reconstructed amorphous SiO₂ with F, one impact of a neutral 25 eV H atom, incidence ⊥ surface, F 0.56 Å off the incident axis at depth 1.4 Å, Si 0.92 Å off it at depth 2.3 Å, slab T = 0 K, depth from the top host atom (+ below, − above)
functional: r²SCAN molecular dynamics
remark: one trajectory, not a mean; a learned potential made the glass
projectile's kinetic energy 68.4 fs into the simulation: 10.81 eV

monoclinic HfO₂, pair made of a substitutional Sc impurity at the Hf site and a substitutional W impurity at the Hf site, charge -1, spin 1, about C1 symmetry, nucleus: Hf with 7 O at 2.05 to 2.25 Å, 3.41 Å from the atom with the most spin
functional: r²SCAN on HSE06 geometries
atomic spin population (Voronoi partitioning): 0.006 electrons

m-ZrO₂, pair made of a substitutional Ga impurity at the Zr site and a substitutional Ta impurity at the Zr site, charge -1, spin 1/2, about C1 symmetry, nucleus: Zr with 7 O at 2.04 to 2.28 Å, 3.42 Å from the atom with the most spin
functional: DD-PBE0 on HSE06 geometries
remark: hardly checked against measurements for such a metal; the isotropic part is numerically unsure by about 3 MHz; the isotropic part lacks core polarization
isotropic hyperfine parameter a for zirconium-91: -12.4 MHz

Rh (Fm-3m), Ru_Rh + O_i defect complex, 4.20 Å pair in a 108-site cell, 1 host atom common to both first shells, O–Rh coordination number 4
functional: RPBE on rescaled r²SCAN geometries
remark: not checked against measurements
binding energy Eb (positive values indicate an attractive interaction): 0.038 eV

2H-MoTe₂ (P63/mmc) with 6.25% of the Te atoms replaced by F (1.6×10²¹ cm⁻³), bulk, neutral dopants in a periodic supercell, pristine r2SCAN+rVV10 lattice constants, 3m site symmetry, SOC neglected
functional: HSE06 on r²SCAN+rVV10 geometries
remark: not checked against measurements; another form is close in energy, and other methods may prefer it
theoretical average position of the spin-minority impurity-derived gap band with respect to the valence band top: 1.17 eV
theoretical lower edge of the minority-spin impurity band in the gap relative to the VBM: 0.80 eV
theoretical minority-spin in-gap impurity band maximum above the valence band edge: 1.92 eV
occupancy of the minority-spin in-gap impurity band: 0.0 %
F contribution to the minority-spin impurity band in the band gap: 1 %
combined contribution of the sites adjacent to the F dopant to the spin-minority defect band in the gap: 51 %

inward hopping of B at the Al termination of Al₃Ti(110), 1.4 B/nm², most stable site at depth ≤ 2.15 Å → most stable site at 2.15–5 Å depth
functional: r²SCAN+rVV10 on rescaled rev-vdW-DF2 geometries
remark: not checked against measurements
Ea (overall, without ZPE): 1.52 eV

diffusion of the pair of substitutional S and a vacancy on Si sites along the coincidence interface of C54 TiSi2(001) with Ru(0001), matched at 1:3 surface cells, rotated by 29.9°, Ru strained by 2% and 1.4%, with a the shortest axis and c the longest
functional: r2SCAN meta-GGA
remark: this method missed its lab check; an idealized interface
diffusion barrier along [110]: 0.44 eV
activation energy for in-plane migration normal to [110]: 0.44 eV
minimum migration barrier over directions, relative to the bulk value: -0.45 eV
migration barrier in the easiest direction minus the bulk's, plus the segregation energy: -0.76 eV

monoclinic Ga₂O₃, substitutional Nb impurity at the Ga site, octahedral Ga site, charge state +1, 1 unpaired electron
functional: DFT (PBEsol)
Nb self-force constant along the softest principal axis: 20.0 eV/Å²
on-site force constant of Nb along the intermediate principal axis: 24.6 eV/Å²
Nb self-force constant along the stiffest principal axis: 32.7 eV/Å²

amorphous indium zinc oxide with an atomic In:Zn ratio of 1:1, O vacancy holding one H (charge -1; with two electrons trapped on metals)
functional: r2SCAN meta-GGA
remark: not checked against measurements; a learned potential made the glass; without the cell's charged background, about 0.2 eV higher per unit of positive charge; with the core hole its sign may differ; most sites may ionize in a larger cell; some sites aren't minima in HSE06; most sites are probably less stable than at charge +1
O 1s core-level shift ΔEB in the initial-state approximation, averaged over all O within 4 Å of the defect and referenced to those atoms without the defect (mean value for 18 sites): -0.04 eV
initial-state O 1s binding energy shift (averaged over O atoms within 4 Å of the defect, relative to the same atoms in the defect-free structure, minimum of 18 sites): -0.17 eV
initial-state chemical shift of the O 1s binding energy (average for neighbouring O atoms up to 4 Å from the defect, relative to their own defect-free values, upper end of the range over 18 sites): 0.10 eV

Si-Si bond of the SiGe cluster model SiF₃-Si(GeH₃)₃ undergoing oxidation by peroxyacetic acid in aqueous solution, with 3 extra water molecules treated explicitly, 1 mol L⁻¹ etchant, oxidation via a multistep mechanism
functional: ωB97M-V/C-PCM//B3LYP-D4
remark: this method missed its lab check
Gibbs energy change ΔG for forming the prereaction complex from the separated reactants at 25 °C: 32.7 kJ/mol
activation free energy ΔG‡ from the isolated reactants to TS1 at 25 °C (H transfer with formation of the Si-O bond): 45.8 kJ/mol
ΔG of the adduct intermediate with respect to the separate reactants at 25 °C: 52.5 kJ/mol
Gibbs free energy change from the separate reactants to transition state 2 (Si–O bond formation, Si–Si and O–O bond rupture, H transfer) at 25 °C: 53.8 kJ/mol
G(product complex) − G(separated reactants) at 25 °C: -480.7 kJ/mol

sphalerite-type Al₀.₆₇Sc₀.₃₃N with As on 4.17% of the anion positions, σ = 0, single SQS configuration, Al₃₂Sc₁₆N₄₆As₂
functional: DFT (PBEsol)
remark: not checked against measurements
a-axis lattice parameter: 4.581 Å

bulk InN (P63mc) in which tellurium occupies 6.25% of the nitrogen positions (impurity density 2.0×10²¹ cm⁻³), periodically doped with neutral impurities, r2SCAN cell parameters from before doping, excluding SOC
functional: TASK on r²SCAN geometries
remark: not checked against measurements
number of free electrons per dopant atom: 1

amorphous In₂O₃, O atom (of a hydroxyl; neighbours In at 2.16 Å (which has 6 O), In at 2.19 Å (5 O), In at 2.63 Å (6 O); H at 0.978 Å; 0.98 Å from the defect) at two interstitial H from a split H2 (charge 0; as one H on metal and a hydroxyl; the metals nearest to either H are In at 1.9 Å, In at 2.1 Å, In at 2.6 Å, In at 2.6 Å and In at 3.1 Å)
functional: LAK ΔSCF on r²SCAN geometries
remark: a learned potential made the glass; includes a lasting rearrangement of the glass
O 1s core-level shift (CLS) from the mean O binding energy in the pristine film: 1.48 eV

wurtzite GaN (P6₃mc), pair made of a substitutional In impurity at the Ga site and a substitutional Li impurity at the Ga site, charge -1, spin 1/2, about Cs symmetry, nucleus: N with 2 Ga at 1.88 Å, 1 Li at 1.95 Å and 1 In at 2.08 Å, 3.24 Å from the atom with the most spin
functional: DD-PBE0 on HSE06 geometries
¹⁴N isotropic hyperfine coupling constant: 5.07 MHz
¹⁴N dipolar HFCC A_dip (A∥ = A_iso + 2A_dip): 2.90 MHz
e²Qq/h (¹⁴N): -1.71 MHz
atomic spin population (Voronoi partitioning): 0.055 electrons

V_Se with an added Cl in the near-interface region of amorphous HfO₂ on a WSe₂ monolayer, z = 1.6 Å into the WSe₂ monolayer, with z = 0 at interface 1
functional: TASK
remark: one site in one model; a metastable level in HSE06; its depth differs with its charge; the same calculation in HSE06 missed its lab check
CTL (0/-1) referenced to the VBM of single-layer WSe₂: 1.02 eV

ZrB₂ (P6/mmm), diffusion of interstitial Mg
functional: RPBE on r²SCAN geometries
remark: not checked against measurements; may not be converged with the cell's size
formation energy of the highest transition state for Mg migration, referenced to bulk Mg: 12.49 eV

4L GaS (AbbA/CaaC/AbbA/BccB), stacking written from the bottom layer up, anion sites capitalized
functional: rev-vdW-DF2
remark: not checked against measurements
lattice parameter fixed to that of the isolated monolayer: 3.600 Å
electrostatic potential difference (vacuum above minus vacuum below): -16.0 mV
out-of-plane polarization P_2D (positive upward): -0.142 pC/m

nitrogen vacancy near the Al₂O₃/Al₀.₂₅Ga₀.₇₅N(0001) interface, d = 1.5 Å into Al₀.₂₅Ga₀.₇₅N, interface 1: Ga-polar Al₀.₂₅Ga₀.₇₅N(0001)/Al₂O₃
functional: HISS
remark: one site in one model; a metastable level in HSE06; the defect moves or rebonds away from this site; the same calculation in HSE06 missed its lab check
E(+2/+1) − EV, with EV of Al₀.₂₅Ga₀.₇₅N: 2.05 eV

H at the Σ3 (111)[1-10] symmetric tilt grain boundary in fcc Al, one solute atom per 0.83 nm²
functional: r2SCAN meta-GGA
remark: this method missed its lab check
energy change on moving the solute from an interstitial site in bulk Al to the most stable segregation site: -0.03 eV

gaseous ZrCl4(NH3), name: amminetetrachlorozirconium
functional: binary-encounter-Bethe (BEB) theory on G0W0 levels//ωB97X-D3(BJ)
remark: not checked against measurements
total electron impact ionisation cross-section at 12 eV: 0.227 Å²
total electron impact ionisation cross-section at 15 eV: 3.22 Å²
total electron impact ionisation cross-section at 20 eV: 8.39 Å²
total electron impact ionisation cross-section at 30 eV: 15.1 Å²
total electron impact ionisation cross-section at 50 eV: 20.3 Å²
total electron impact ionisation cross-section at 70 eV: 21.2 Å²

clean wz-ZnO(10-10) surface, surface Zn atom (bonded to 3 O, and to C of the adsorbate; 0.2 Å above the adsorbate-free surface's top heavy atom) beside the adsorbed product of the step ZnEt2 → ZnEt* + Et*, surface coverage 0.75 nm⁻²
functional: PBEsol ΔSCF on r²SCAN+rVV10 geometries
remark: its lab check passed, but had no case like this; the product may have lower forms
ΔBE(Zn 2p3/2) vs. the substrate peak: -0.11 eV

diamond cubic Si (Fd-3m), pair made of a substitutional Bi impurity and a substitutional Pt impurity, charge 0, spin 1/2, about Cs symmetry, nucleus: Si with 3 Si at 2.32 to 2.35 Å and 1 Pt at 2.33 Å, 2.33 Å from the atom with the most spin
functional: HSE06 hybrid DFT
remark: the ground state is unsure; rough, as it's sensitive to the k-mesh; the isotropic part lacks core polarization
²⁹Si principal hyperfine coupling constant (smallest in magnitude): 3.76 MHz
intermediate-magnitude principal value of the ²⁹Si hyperfine tensor: 3.79 MHz
²⁹Si principal hyperfine coupling constant of largest magnitude: -19.7 MHz

all-amorphous Al₂O₃-on-InGaZn₄O₇ stack, interstitial O (charge 0; 1.4 Å into the amorphous Al2O3 from the interface; nearest its centre are O at 0.0 Å, Al at 1.7 Å and Al at 1.8 Å) in a stack
functional: PBEsol on HSE06 geometries
remark: atoms' shifts narrowly missed their lab check; one small model of the interface; includes a wider rearrangement of the stack; atoms move off their sites
initial-state ΔBE(O 1s) due to the defect (single atom, higher ΔBE of 2 site types 3.1 Å from defect center): 0.12 eV
initial-state shift in the 1s binding energy of one oxygen atom caused by the defect centered 3.2 Å away: 0.01 eV
initial-state shift in the 2p binding energy of one aluminum atom caused by the defect centered 3.3 Å away: -0.03 eV

Si₀.₅Ge₀.₅(100)(2×1) with two H per dimer (one on each atom), etch step (*Ge)(*Si)(*SiH)GeH + HF(g) → (*Ge)(*SiH)GeHF + *SiH (HF breaking the Ge-Si back bond), Ge site, starting neighbours H 1.54 Å, Si 2.40 Å, Si 2.46 Å, Ge 2.44 Å, the 2.40 Å bond breaks, 1.22 nm² surface cell
functional: r²SCAN+rVV10
remark: not checked against measurements; one random arrangement of the alloy
reactant adsorption energy (negative if bound): -0.24 eV
product energy relative to the separated reactants: 0.24 eV

a free-standing (0001) film of 7 cation layers cut from wurtzite (P63mc) GaN, 2×2 cell, with 3 × (OH⁻ added on the positive face and H⁺ added on the negative face), doped with 1 Sc for Ga per 35 Å² cell, dopants in the outermost cation layer at the polarization's negative face
functional: LDA on r²SCAN+rVV10 geometries
remark: not checked against measurements; sensitive to the arrangement of H
change in vacuum-level offset upon doping (positive-polarization face minus negative-polarization face): -0.06 eV

dissociation of adsorbed (CH₃)₃CNH₂ into adsorbed CH₃C(CH₂)(CH₃)NH₂ and H on N(CH₃)₂-precovered Mo(110) (3.6 N(CH₃)₂ per nm²), supercell area of 1.12 nm²
functional: harmonic transition-state theory on r²SCAN+rVV10//rev-vdW-DF2
remark: the same calculation in rev-vdW-DF2 missed its lab check on clean surfaces' barriers; the layer rearranges into a higher form than its reference, and a lower one may exist; may be too fast, as any rise to the separated fragments isn't counted
log10 of the rate constant of the forward reaction in s⁻¹ at 200 °C: 5.3
log10 of the rate constant of the forward reaction in s⁻¹ at 300 °C: 6.6
log10 of the rate constant of the forward reaction in s⁻¹ at 400 °C: 7.4
common logarithm of the reaction probability per surface collision from the gas phase at 300 °C, layer blocking not included: -9.1

amorphous In-Ga oxide (In:Ga = 1:5), Ga atom (bonded to 4 O; 3.56 Å from the defect) at an O vacancy with one H 3.0 Å away (charge -1; as H on metal; the missing O was bonded to 3 Ga; the metals nearest to the vacant site are Ga at 1.4 Å, Ga at 1.7 Å, Ga at 2.2 Å, Ga at 3.5 Å and Ga at 3.5 Å)
functional: LAK on r²SCAN geometries
remark: such values missed their lab check; a learned potential made the glass; metals trap two of the electrons, and in HSE06 such forms are almost never as stable as charge +1; includes a lasting rearrangement of the glass; the sign means little, as η is near 1
⁷¹Ga quadrupolar coupling constant C_Q: 13.3 MHz

bare Cu(111), band of the symmetric C-H stretch of CH3 bonded to N (2 modes per cell) at the reacting site after the step SiMe3(NMe2) → SiMe3* + NMe2*, 0.9 nm² cell
functional: DFT (PBEsol)
remark: the product may have lower forms
d_avg of the bonds involved in the stretching mode: 1.115 Å

bare W(110), one impact of a neutral 50 eV Ar atom, incident at 55° from the normal, on a line that passes 1.26 Å from W at the top and 1.01 Å from W at the top, slab at 0 K, depths below the host's highest atom, negative above it
functional: r²SCAN molecular dynamics
remark: one trajectory, not a mean
projectile's kinetic energy 74.8 fs into the simulation: 38.85 eV

amorphous Al₂O₃ layer between (001)-oriented TiN electrodes with an additional 5.2 oxygen atoms per square nanometre, Ti atom (bonded to 5 O at 1.75 to 2.18 Å and 1 N at 2.06 Å; bonded to the added O; 1.9 Å into the amorphous Al2O3 from the electrode's outer plane) at interstitial O (1.7 Å into the amorphous Al2O3 from the electrode's outer plane) in a stack
functional: r2SCAN meta-GGA
remark: one small model of the interface; the stack has a lower, rebuilt form; includes a wider rearrangement of the stack; atoms move off their sites
Bader atomic charge QB(Ti) in the electronic ground state: 2.27 e
screening charge (electrons gained) on the core-hole atom in bands within roughly 1 eV of EF: 0.94

clean Ru(0001), surface Ru atom (bonded to 9 Ru, and to N, Co and C of the adsorbate; level with the adsorbate-free surface's top heavy atom) beside intact adsorbed Co(CO)3(NO), surface coverage 0.99 nm⁻²
functional: PBEsol ΔSCF on r²SCAN+rVV10 geometries
remark: its lab check passed, but had no case like this; partly dissociated, with a bond stretched by over 18%
Ru 3d5/2 binding energy (referenced to the Fermi level, calibrated to one measured line): 279.89 eV
ΔBE(Ru 3d5/2) vs. the substrate peak: -0.10 eV

gaseous PMe2(NiPr2), name: (diisopropylamino)dimethylphosphine
functional: B2GP-PLYP-D3(BJ)//ωB97X-D3(BJ)
remark: not checked against measurements
vertical ionisation energy (VIE): 7.73 eV
adiabatic ionization potential: 6.91 eV